r²SCAN run on Ru_Ni substitutional defect at the (011) twin boundary of MnP-type NiSi, areal solute density 1.51 atoms/nm² finished: smallest distance between an ruthenium atom and any silicon atom = 2.28 angstrom, smallest distance between an ruthenium atom and any nickel atom = 2.70 angstrom, net atomic charge of the Ru solute from Bader analysis = -1.10 e, expansion normal to the boundary relative to the clean boundary = 0.02 angstrom